According to DFT (PBEsol), TaW3 in Fm-3m has a density of states within about 0.2 eV of the Fermi energy of 0.388 states/eV per atom and a Fermi-surface average of vF of 7.772 10⁵ m/s.